{"compound": "Mn₂RhPt₉", "space_group": "P4/mmm, No. 123", "method": "r²SCAN", "D(EF) [per eV per atom]": 0.97}